Calculated properties

Compound & Symmetry & Method & net spin moment [Bohr magnetons per atom] \\
\hline
orthorhombic Tc$_{8}$GeSi & Amm2, No. 38 & DFT-r2SCAN & 0.00 \\